With DFT (PBEsol), we obtain for the band of the antisymmetric C-H stretch of CH3 bonded to N (the higher in wavenumber of 2 such; 2 modes per cell) at the reacting site after the step N-Hf(NH2)(NMe2)2* + NH3 → N-Hf(NH2)2(NMe2)* + HNMe2 (earlier: Hf(NMe2)4 binds at N-H and loses NMe2 as HNMe2, then NH3 replaces the grafted group's NMe2 with NH2, releasing HNMe2) on β-Si$_3$N$_4$(0001) with 6.0 NH$_2$/nm² and 6.0 NH/nm² (computational cell 1.5 nm² in area) (remark: another conformer than in r2SCAN+rVV10; the product may have lower forms) a bond length averaged over the stretching bonds of 1.104 angstrom.

Calculations on the band of the O-H stretch of hydrogen-bonded OH bonded to two Al (2 modes per cell) at the reacting site after the step O-SiMe3* + TiCl4 → O-TiCl3* + SiMe3Cl (earlier: SiMe3(NMe2) binds at O-H and loses NMe2 as HNMe2) on hydroxylated alpha-Al$_2$O$_3$ (0001) carrying 15.3 × 10¹⁴ bridging OH/cm² (computational cell 1.4 nm² in area) with r2SCAN+rVV10 (remark: the product may have lower forms) yield a bond length averaged over the stretching bonds of 0.963 angstrom, a Cartesian IFC between the bonded atoms in the bond direction of 47.3 eV/Å² and a H···Cl/O hydrogen-bond distance of 2.11 angstrom.

Calculations on the band of the antisymmetric C-H stretch of CH3 bonded to N (the higher in wavenumber of 2 such; 9 modes per cell) at the reacting site after the step Zn-O-H* + Hf(NMe2)4 → Zn-O-Hf(NMe2)3* + HNMe2 (earlier: ZnMe2 binds at O-H and loses Me as CH4, then H2O replaces the grafted group's Me with OH, releasing CH4) on α-cristobalite SiO$_2$(101) surface with 4.9 single silanol groups per nm² (computational cell 1.6 nm² in area) with DFT (PBEsol) (remark: the product may have lower forms) yield a bond length averaged over the stretching bonds of 1.107 angstrom.

Calculations on the band of the O-H stretch of weakly hydrogen-bonded OH bonded to Ga and In (one mode per cell) at the reacting site before the step O-Si(SiCl3)Cl2* + H2O → O-Si(SiCl3)Cl(OH)* + HCl (earlier: Si2Cl6 binds at O-H and loses Cl as HCl; SiCl3 = trichlorosilyl) on a-InGaZnO$_4$ surface at a coverage of 6.9 OH/nm² (computational cell 1.2 nm² in area) with rev-vdW-DF2 (remark: one small patch, and a learned potential made the glass) yield a bond length averaged over the stretching bonds of 0.978 angstrom.

With DFT (PBEsol), we obtain for the band of the Ta-Cl stretch of Cl bonded to Mo and Ta (mixed with the symmetric Mo-Cl stretch of Cl bonded to three Mo; one mode per cell) at the reacting site after the step TaCl5 → TaCl4* + Cl* on Mo(110) with no preadsorbed species (computational cell 1.1 nm² in area) (remark: the product may have lower forms) a bond length averaged over the stretching bonds of 2.409 angstrom.

With r2SCAN+rVV10, we obtain for the band of the Si-B stretch of BH3 bonded to Si (one mode per cell) at the reacting site after the step B2H6(g) → BH3* + BH3(g) (at an adatom and the nearest rest atom (bare Si and bare Si)) on clean, adatom-reconstructed silicon(111)-2×2 surface (computational cell 1.5 nm² in area) (remark: the product may have lower forms) a bond length averaged over the stretching bonds of 2.016 angstrom and a Cartesian IFC between the bonded atoms in the bond direction of 7.0 eV/Å².

With rev-vdW-DF2, we obtain for the band of the antisymmetric Hf-O stretch of O bonded to three Hf and Mo (mixed with the Hf-O stretch of OH bonded to two Hf; the higher in wavenumber of 2 such; one mode per cell) at the reacting site after the step O-H* + MoF6 → O-MoF5* + HF on hydroxylated monoclinic HfO2(-111), with 2.3 terminal OH and 2.3 bridging OH per nm² (1.3 nm² cell) (remark: other bonds also changed, which the equation doesn't show; the product may have lower forms) a bond length averaged over the stretching bonds of 2.233 angstrom.

Calculations on the band of the C-H stretch of CH3 bonded to N (the higher in wavenumber of 2 such; one mode per cell) at the reacting site after the step SiMe3(NMe2) → SiMe3* + NMe2* on Ru(0001), with a quarter layer of O in hcp hollows (2×2) (1.0 nm² cell) with r2SCAN+rVV10 (remark: the product may have lower forms) yield a bond length averaged over the stretching bonds of 1.099 angstrom and a Cartesian IFC between the bonded atoms in the bond direction of 28.4 eV/Å².

Calculations on the band of the C-H stretch of CH2 bonded to two C (the highest in wavenumber of 3 such; 2 modes per cell) at the reacting site after the step Ru(EtCp)2 → C14H17Ru* + H* (Ru(EtCp)2 dissociates at a C-H bond of an ethyl's CH3) on Ir(111), with a quarter layer of O in fcc hollows (2×2) (computational cell 1.0 nm² in area) with rev-vdW-DF2 (remark: the product may have lower forms) yield a bond length averaged over the stretching bonds of 1.108 angstrom.

With rev-vdW-DF2, we obtain for the band of the Si-O stretch of OH bonded to Si (mixed with the bend of OH bonded to Si; motion of the slab's own bonds; the lower in wavenumber of 2 such; 3 modes per cell) at the reacting site before the step O-H* + HfCl4 → O-HfCl3* + HCl on Si0.5Ge0.5(100), with OH on each dimer's Si and H on its Ge, on alternate sides of the row (1.2 nm² cell) (remark: one random arrangement of the alloy) a bond length averaged over the stretching bonds of 1.677 angstrom.

Calculations on the band of the antisymmetric C-H stretch of CH3 bonded to Si (the lower in wavenumber of 2 such; 4 modes per cell) at the reacting site after the step SiMe3(NMe2) → SiMe3* + NMe2* on Al(111) with no preadsorbed species (computational cell 1.1 nm² in area) with r2SCAN+rVV10 (remark: the product may have lower forms) yield a bond length averaged over the stretching bonds of 1.095 angstrom and a Cartesian IFC between the bonded atoms in the bond direction of 29.7 eV/Å².

With DFT (PBEsol), we obtain for the band of the Ni-O stretch of O bonded to Mo and Ni (2 modes per cell) at the reacting site after the step MoO2Cl2 → MoO2Cl* + Cl* on Ni(111) with no preadsorbed species (computational cell 0.8 nm² in area) (remark: the product may have lower forms) a bond length averaged over the stretching bonds of 1.938 angstrom.